Simulation summary

- Cl impurity at the bcc-W Σ11(113)[1-10] STGB, solute on the W site 1.6 Å away from the interface plane, boundary area of 1.00 nm² per solute atom: r²SCAN (remark: this method missed its lab check; the solute relaxes over 1 Å off that site) ΔE_seg (bulk W substitutional reference, negative = exothermic segregation) -2.60 eV